Simulation summary

r2SCAN+rVV10 on rescaled r2SCAN geometries predicts that H_i diffusion in NbC (#225) (remark: not checked against measurements; the barrier differs much at the rougher settings that chose the path) has a classical energy barrier to three-dimensional migration (no ZPE) of 0.52 eV and an energy barrier to diffusion in 3D with zero-point vibrational energy from r2SCAN of 0.38 eV.
PBEsol ΔSCF on r2SCAN geometries gives a pair made of a substitutional B impurity at the Si site and a substitutional P impurity at the Si site in Si2N2O (#36) (charge 0, atom: P with 1 O at 1.48 Å and 3 N at 1.68 Å, part of the defect) (remark: such values missed their lab check, which had only other elements) a P 2p binding energy minus that of phosphorus substituting for silicon in charge state +1 of -1.84 eV.
rev-vdW-DF2 with spin-orbit coupling predicts that an antiparallel bilayer of HfSe2 in AbC AcB stacking (at +2% biaxial strain, sites lettered from the bottom, anions in capitals) (remark: not checked against measurements) has an average electrostatic potential at the top-layer atoms relative to the bottom-layer atoms of 53.4 mV.
r2SCAN+rVV10 gives the reaction O-WCl4* + AlHMe2 → O-WHCl3* + AlMe2Cl (ligand swap with a co-reactant; following O-H* + WCl5 → O-WCl4* + HCl; the grafted W is bonded to one O and one OH of the surface) on SiO2(101) surface (α-cristobalite) bearing 4.9 OH/nm² as single silanols (1.63 nm² cell) a R(W-H) in the transition-state geometry, new bond of 1.74 angstrom, a R(Al-Cl) in the transition-state geometry, new bond of 2.91 angstrom, a transition-state interatomic distance of the H–Al bond broken in the reaction of 2.00 angstrom, a transition-state interatomic distance of the W–Cl bond broken in the reaction of 2.35 angstrom and a lower bound on ν‡ (imaginary mode, absolute value) of 77 cm-1.
ωB97M-V/SMD//B3LYP-D4 predicts that Si–N bond scission by HF in water for the SiH(NH2)2–NHSiH3 cluster model of H-rich SiN_x or polysilazane (3 further explicit waters, etchant at 1 mol/L, associative path) (remark: this method missed its lab check; in ωB97M-V/SMD it lies below a neighboring minimum, so is no barrier from that side) has a G_rel of the 2nd TS (H transfer, 25 °C, reference: reactants at infinite separation) of -8.6 kJ/mol and a Gibbs free energy change at 25 °C from the separated reactants to transition state 4 (H-transfer step) of -29.3 kJ/mol.
PBEsol on HSE06 geometries predicts that a substitutional Mg impurity at the Ti site in anatase TiO2 (#141) (charge -1, spin 1/2, about C2v symmetry, nucleus: Ti with 6 O at 1.84 to 2.07 Å, 2.07 Å from the atom with the most spin, mean of 2 alike) (remark: this charge is never the stable one) has an isotropic hyperfine parameter a for ⁴⁷Ti of 2.67 MHz, an A_dip(⁴⁷Ti) (A∥ = A_iso + 2A_dip) of -0.14 MHz, a C_Q(⁴⁷Ti) of 14.4 MHz and a Voronoi atomic spin population ρ of -0.022 electrons.
r2SCAN gives a Zn atom (bonded to 4 O; 2.64 Å from the defect) at interstitial H (charge -1; as a hydroxyl; nearest metals Zn at 2.5 Å, In at 2.6 Å, Zn at 2.6 Å, In at 3.0 Å and Zn at 3.0 Å) in a-InGaZnO4 (low density, 4.75 g/cc) (remark: not checked against measurements; a learned potential made the glass; it may ionize in a larger cell; metals trap two of the electrons, and in HSE06 such forms are almost never as stable as charge +1; without the cell's charged background, about 0.2 eV higher per unit of positive charge; with the core hole its sign may differ) an initial-state Zn 1s core-level shift (CLS) from the mean Zn binding energy in the defect-free film of -0.06 eV and a Zn 1s BE shift (initial state only, same atom, defective minus pristine) of 0.35 eV.
HSE06 predicts that near-interface oxygen vacancy in a-HfO2/a-Al2O3 (0.5 Å into the amorphous Al2O3 from interface 2, at a site bonded to 2 Al + 1 Hf) (remark: one site in one model) has a total spin moment in charge state -2 of 0.00 Bohr magnetons and a shortest distance between neighboring atoms across the vacancy, Al-Hf, charge state -2 of 3.09 angstrom.
ωB97X-D3(BJ) gives gaseous SiMe(vinyl)⁻ (doublet, anion of: methyl(vinyl)silicon) a shortest central atom–ligand distance d(Si–C) of 1.879 angstrom, a longest Si–C distance from the central atom to a ligand of 1.953 angstrom and a C-Si-C bond angle of 99 °.
optB88-vdW//rev-vdW-DF2 predicts that the reaction CH2CH(CH)O* + O* → CH2CH(C)O* + OH* on the Mo(321) surface (remark: not checked against measurements) has a reaction energy at infinite separation of the adsorbed species of 0.13 eV.
transition-state theory on optB88-vdW//r2SCAN+rVV10 predicts that the reaction [C2H3O2]* + Mo(C6H6)2 → [C2H3O2]Mo(C6H6)* + C6H6 at a full inhibitor layer of acetic acid (bound by AcOH + OH* → C2H3O2* + H2O; 5.4 per nm²), less one molecule per cell, on a-Al2O3 (7.2 OH/nm²) (1.11 nm² cell, gas at 10 Pa) (remark: not checked against measurements; a lower path may exist; a structure isn't fully relaxed; from a constrained structure, not a true saddle; one patch of a glass that a learned potential made; the constraint may raise the top; the reference layer relaxed to a lower form; the slab has a lower form; the true top may be higher; with estimated vibrations) has a lg(r_net / s⁻¹) per site, competing pathways excluded, T = 150 °C of -17.7, a lg(r_net / s⁻¹) per site, competing pathways excluded, T = 250 °C of -14.5 and a lg(r_net / s⁻¹) per site, competing pathways excluded, T = 350 °C of -12.3.
PBEsol on HSE06 geometries gives a substitutional Ti impurity at the Si site in 4H-SiC (4H polytype, charge -1, spin 1/2, on the quasi-cubic site of Si, about C1 symmetry, nucleus: Si with 4 C at 1.83 to 1.90 Å, 3.13 Å from the atom with the most spin) (remark: not fully relaxed; sensitive to the k-mesh; rough, as it's sensitive to the k-mesh; the isotropic part lacks core polarization) a Fermi-contact hyperfine coupling a for silicon-29 of -35.4 MHz and an anisotropic ²⁹Si hyperfine constant b (A∥ = a + 2b) of -0.87 MHz.
LAK on r2SCAN geometries gives an O atom (bonded to 1 Ga and 2 Zn; 2.84 Å from the defect) at an O vacancy (charge +2; the missing O was bonded to 1 In, 1 Ga and 2 Zn; nearest metals Zn at 2.1 Å, Zn at 2.2 Å, In at 2.4 Å, Ga at 2.5 Å and In at 3.0 Å) in amorphous In-Ga-Zn-O (In:Ga:Zn = 2:1:3) (remark: such values missed their lab check; a learned potential made the glass) an oxygen-17 quadrupolar coupling C_Q of -2.78 MHz.
r2SCAN-D4/SMD//B3LYP-D4 with 12 explicit outer waters predicts that the formation of [Cu(C2H3N)(H2O)3]⁺ from [Cu(H2O)4]⁺ and C2H3N in aqueous solution with release of H2O (ligand, in any protonation state: acetonitrile) (remark: the same calculation in ωB97M-V/SMD missed its lab check; the method's mean absolute error on like measurements is 1.9 log units) has a log stability constant (log₁₀ K) at 25 °C of 8.1.
harmonic transition-state theory on optB88-vdW//rev-vdW-DF2 gives surface decomposition of AlFI3* to AlFI2* + I* on the Al termination of Al3Ti(110) (remark: the same calculation in rev-vdW-DF2 missed its lab check on barriers) a decadic logarithm of the forward rate coefficient in s⁻¹ at 200 °C of 6.4, a decadic logarithm of the forward rate coefficient in s⁻¹ at 300 °C of 7.5, a decadic logarithm of the forward rate coefficient in s⁻¹ at 400 °C of 8.3 and a common logarithm of the rate constant of the back reaction in s⁻¹ per site, at 300 °C and unit coverages of 0.9.
rev-vdW-DF2 predicts that atomic I adsorbed on Al-terminated θ-CuAl2(001) has a nearest surface Al distance from adsorbate I of 2.79 angstrom.
rev-vdW-DF2 gives an ordered monolayer of the carboxylic acid C12H24O3 (R-COOH → RCOO* + ½ H2, R = 11-hydroxyundecyl) on bare Ru(0001) (remark: not checked against measurements; a small difference, which magnifies errors) an energy change per molecule added on taking the packing density from 3.97 to 4.54 per nm² (negative if energy is released) of -2.6 eV and an energy change per molecule added on taking the packing density from 4.54 to 5.29 per nm² (negative if energy is released) of -1.7 eV.
LAK on r2SCAN geometries gives an O atom (bonded to 2 Ga and 1 Zn; 2.71 Å from the defect) at an O vacancy holding one H (charge +1; as H on metal; the missing O was bonded to 2 Ga and 2 Zn; nearest metals Zn at 1.6 Å, Zn at 1.9 Å, Ga at 3.1 Å, Zn at 3.1 Å and Ga at 3.2 Å) in amorphous GaZnO_x (Ga/Zn = 1/1) (remark: such values missed their lab check; a learned potential made the glass; includes a lasting rearrangement of the glass) an oxygen-17 quadrupolar coupling C_Q of 5.13 MHz.
ωB97M-V//ωB97X-D3(BJ) predicts that gaseous Al(iPr) (name: isopropylaluminium) has a ground-state multiplicity of 1.
PBE0-D3(BJ)//ωB97X-D3(BJ) gives dissociative electron attachment to gas-phase CrO2(OH) producing CrO2⁻ and OH (remark: not checked against measurements; the double hybrid and the other functionals disagree) a thermochemical threshold at 0 K of 1.32 eV.
LAK on r2SCAN geometries predicts that an In atom (neighbours O at 2.09, 2.19, 2.26 and 2.30 Å; nearest metal Zn at 2.90 Å; 1.79 Å from the defect) with the most spin in its sphere at an O vacancy holding one H (charge 0; as H on metal; the missing O was bonded to 2 In and 2 Zn; nearest metals In at 1.8 Å, In at 2.0 Å, In at 2.5 Å, Zn at 2.5 Å and Zn at 2.8 Å) in amorphous In-Ga-Zn-O (In:Ga:Zn = 5:1:6) (remark: not checked against measurements; a learned potential made the glass; it may ionize in a larger cell; the isotropic part lacks core polarization; this form is never the stable one in HSE06) has a ¹¹⁵In hyperfine tensor average (A_xx + A_yy + A_zz)/3 of 2630 MHz, a principal value of A(¹¹⁵In) with the smallest magnitude of 2557 MHz, a ¹¹⁵In hyperfine interaction along the principal axis of second-strongest coupling of 2564 MHz and a principal ¹¹⁵In hyperfine coupling constant of greatest magnitude of 2770 MHz.
transition-state theory on r2SCAN+rVV10 (no better than guessing on published processes) gives the initial uptake of isopropoxodimethylaluminium after the inhibitor bis(dimethylamino)dimethylsilane (100 Pa; a full layer wherever it stays) on bare W(110) as against amorphous SiO2 with 4.1 × 10¹⁴ OH/cm² (precursor at 10 Pa) (remark: this method missed its lab check on sticking probabilities; first steps on ideal surfaces, not a film's selectivity; one patch of a glass that a learned potential made; the limits are for a further step that takes 1 s or no time; the reference surface relaxed to a lower form; the slab has a lower form; this approach missed its lab check on selectivity; uptake on SiO2 is rough; uptake on W(110) is rough) a lower limit of log10 of the uptake-rate ratio W(110)/SiO2 at 350 °C of -7.7 and an upper bound for the uptake rate on W(110) relative to that on SiO2, as log10, at 350 °C of -5.3.
HSE06 predicts that Cl at a substitutional site in diamond (C) (charge 0, spin 3/2, about C2v symmetry, nucleus: C with 3 C at 1.48 to 1.49 Å and 1 Cl at 2.05 Å, with the most spin, mean of 2 alike) (remark: the ground state is unsure) has an isotropic ¹³C hyperfine coupling constant of 51.9 MHz, a ¹³C anisotropic hyperfine parameter b (A∥ = a + 2b) of 24.0 MHz, a Voronoi atomic spin population ρ of 0.579 electrons, a s-orbital spin population in the atom's PAW sphere of 0.034 electrons and an atomic p spin population ρ_p (PAW sphere) of 0.384 electrons.
PBE0-D3(BJ)/SMD//B3LYP-D4 gives the aqueous oxidation of the Ga-P bond of Ga(OH)2(H2O)-PH2 (a cluster model of GaP) by Br2 (3 further explicit waters, etchant at 1 mol/L, multistep oxidation) (remark: this method missed its lab check; no saddle was found, so a constrained structure stands in for it; includes the metal's uptake of water; the metal may hold too few waters) a relative free energy of TS2 at 25 °C (P-Br bond formation, separated reactants taken as zero) of -148.1 kJ/mol.